six-coordinate site of α-AlF3(01-12), reaction Al* + 3 F* + 3 Htfac(g) → Al vacancy + Al(tfac)3(g) + 3 HF(g) (tfac = trifluoroacetylacetonate) at a top Al atom (originally bonded to 6 F), in-plane supercell area: 1.92 nm2 by RPBE//r2SCAN+rVV10 (remark: r2SCAN+rVV10 missed its lab check on which materials etch) => energy change of the overall reaction per etched atom 3.07 eV
bulk GaF3 in R-3c, etch reaction GaF3(s) + 2 HBr(g) → GaFBr2(g) + 2 HF(g) by rev-vdW-DF2//r2SCAN+rVV10 (remark: only r2SCAN+rVV10 has a lab check's verdict) => energy change of the overall reaction per etched atom 1.16 eV